- amorphous SiO2, reaction Si-O + H2O → Si-OH + H-O of one molecule with one Si-O bond, at one 1.63 Å bond picked for a low transition state, with the attacked Si bonded to 4 O, and the leaving O to 2 Si at an angle of 117° to the bond: rev-vdW-DF2 on r2SCAN+rVV10 geometries (remark: the same calculation in r2SCAN+rVV10 missed its lab check on reaction energies; a learned potential made the glass; the attacked bond doesn't fully break) ΔE_rxn (vs. free molecule + empty glass, negative = favourable) -0.15 eV